La2Pd4GeSi3 in P-4m2 by r²SCAN => reflectance at 450 nm 44 %, reflectance at 550 nm 46 %, reflectance at 633 nm 53 %, reflectance at 650 nm 54 %
InCa2Si2 in #65 by r²SCAN => unscreened Drude plasma energy 4.54 eV, minimum unscreened ħω_p over polarizations 4.32 eV, lowest volume plasmon energy Ep 12.78 eV, plasmonic FOM (−Re ε/Im ε) at 633 nm 0.11, percentage of solar radiation absorbed by an opaque slab 47 %, daylight transmittance of a 10 nm film 30 %
Al3AsTe3 in #8 by r²SCAN+rVV10 shifted to the HSE06 gap => refractive index n along [010] at λ = 589 nm 2.99, refractive index nc at 589 nm 3.09, RI (589 nm, ⊥ bc plane) 3.14
A15 Mo3Al in Pm-3n by r²SCAN => L* 81, CIE 1976 a* coordinate -1, yellowness (b*) 3, metric chroma C*ab 3
Ta3NbW in C2/m by r²SCAN => per-atom electron population of the occupied Ta(5d) states 4.0, mean energy of the filled tantalum 5d states measured from the Fermi level -1.84 eV, per-atom electron population of the occupied Nb(4d) states 4.4, mean energy of the filled niobium 4d states measured from the Fermi level -1.73 eV, per-atom electron population of the occupied W(5d) states 5.0, mean energy of the filled tungsten 5d states measured from the Fermi level -2.00 eV
PtNiFeTa in #47 by r²SCAN => D(EF) 0.71 per eV per atom
AsHS2 in #33 by r²SCAN+rVV10 shifted to the HSE06 gap => refractive index n (λ → ∞) 2.48, high-frequency dielectric constant 6.13, index of refraction at 589 nm 2.63, birefringence Δn at long wavelengths 0.167, birefringence Δn at 589 nm 0.196, Abbe value 12
LaTe in #194 by r²SCAN+rVV10 => D(EF) 0.63 per eV per atom
Bi2NiSnO6 in P21/c by r²SCAN+U shifted to the HSE06 gap => refractive index n (λ → ∞) 2.36, high-frequency dielectric constant 5.57, index of refraction at 589 nm 2.45, birefringence Δn at long wavelengths 0.038, birefringence Δn at 589 nm 0.041, Abbe value 20
TlCsAs in #12 by r²SCAN+rVV10 => main component Vzz of the EFG tensor at Cs 4.88 ×10²¹ V/m², EFG asymmetry parameter η at the Cs site 0.09, abs(CQ) for Cs 0.405 MHz, max. NQR freq. (Cs) 0.087 MHz, main component Vzz of the EFG tensor at Tl 23.2 ×10²¹ V/m², EFG asymmetry parameter η at the Tl site 0.43
Na5BiP4O14 in #2 by r²SCAN => electron density-of-states effective mass 3.0 m₀, CB effective density of states at room temperature 1.3e+20 per cm³, ΔE to next CB 0.42 eV, hole effective mass 15 m₀, mdh* 15 m₀, NV (300 K) 1.4e+21 per cm³
MgAgO2 in #65 by r²SCAN => C11 253 GPa, C12 58.1 GPa, C13 26.9 GPa, C22 321 GPa, C23 120 GPa, C33 274 GPa
Y3LaCa4Se8 in #166 by r²SCAN+rVV10 => L* 35, CIE 1976 a* coordinate 17, yellowness (b*) -4, metric chroma C*ab 18
BiCuRh2 in #225 by r²SCAN => per-atom electron population of the occupied Rh(4d) states 8.5, mean energy of the filled rhodium 4d states measured from the Fermi level -2.64 eV, per-atom electron population of the occupied Cu(3d) states 9.8, mean energy of the filled copper 3d states measured from the Fermi level -2.61 eV, per-atom electron population of the occupied Bi(6s) states 1.6, mean energy of the filled bismuth 6s states measured from the Fermi level -12.36 eV
Ir2Rh in #123 by r²SCAN => real part of the dielectric function at 633 nm -28, imaginary part of the dielectric constant at a wavelength of 633 nm 40
Rh2CuSn2 in Pmma by r²SCAN => unscreened Drude plasma energy 4.64 eV, minimum unscreened ħω_p over polarizations 3.51 eV, lowest volume plasmon energy Ep 13.90 eV, percentage of solar radiation absorbed by an opaque slab 45 %, daylight transmittance of a 10 nm film 36 %, spectral width of the hyperbolic regime 0.00 eV
HfSc2Te4 in #12 by r²SCAN+rVV10 => abs(CQ) for Hf 1507 MHz, max. NQR freq. (Hf) 299 MHz
Cu3P4S3Br3 in #62 by r²SCAN => average volume per atom 23.7 Å^3/atom
GaCrWO6 in P42nm by r²SCAN+U => abs(CQ) for Cr 2.43 MHz, max. NQR freq. (Cr) 1.30 MHz, main component Vzz of the EFG tensor at W -11.2 ×10²¹ V/m², EFG asymmetry parameter η at the W site 0.70
InScTeO6 in #149 by r²SCAN => modulus of rigidity (G) 80.9 GPa, elastic modulus 209 GPa, Poisson's ratio σ 0.29, calculated density 5.86 g/cm³, hydrostatic bulk modulus 159 GPa, A^U 0.18
Sc5SbS4 in #71 by r²SCAN => imaginary part of the interband dielectric function at 3 eV 5.3, imaginary part of the interband dielectric function at 5 eV 5.9
Y8As3PTe4 in R-3m by r²SCAN+rVV10 => ħω_p 3.73 eV, root-mean-square Fermi velocity 6.05 ×10⁵ m/s, product of electrical resistivity ρ and carrier mean free path λ 22.5 ×10⁻¹⁶ Ω m², lowest free-carrier plasma energy 2.80 eV, largest principal plasma frequency 4.12 eV, ρλ along the most favorable axis 18.7 ×10⁻¹⁶ Ω m²
Ti2Fe12P7 in P-6 by r²SCAN => D(EF) 0.31 per eV per atom
RuTeSe in #198 by r²SCAN => dE_g/dP -10.1 meV/GPa, calculated band gap volume deformation potential 1.33 eV, calculated rate of change of the minimum vertical gap with the natural logarithm of volume 0.86 eV, hydrostatic bulk modulus 131 GPa